{"compound": "asymmetric CSL boundary of fcc Rh with an O interstitial, Σ75, 52.2°, (3 -4 0)/(2 -11 10)", "system": "number 116 of 164 candidate sites, most stable first, ranked by a machine-learned force field, solute areal density 0.92 nm⁻²", "method": "r2SCAN", "remark": "not checked against measurements", "segregation energy relative to the most stable bulk Rh site (negative = bound) [eV]": -0.37}